formula & case & functional & remark & result \\
\hline
near-interface regular Ga–O bond, a-Al$_{2}$O$_{3}$ on a-In$_{3}$GaZn$_{2}$O$_{8}$ & 0.4 Å into the amorphous Al2O3 from interface 1, total charge 0, reaction: Ga-O + NH3 → Ga-NH2 + H-O & HISS & one path at one site in one model; a doubtful saddle; no saddle lies above both ends; not checked against measurements & saddle-point energy relative to the neutral site and NH$_{3}$ at infinite separation 1.83 eV \\
normally bonded Si-Si pair near the interface between SiO$_{2}$ and the (001) face of Si$_{0.75}$Ge$_{0.25}$ constrained to the Si in-plane lattice parameter & 1.6 Å into the Si0.75Ge0.25 from interface 1, total charge 0, reaction: Si-Si + NH3 → Si-NH2 + H-Si & HISS & one path at one site in one model; the bonds that change differ from those named; not checked against measurements & saddle-point energy relative to the neutral site and NH$_{3}$ at infinite separation 3.13 eV; ΔE$_{FS}$ vs. neutral site + NH$_{3}$(g) 1.23 eV \\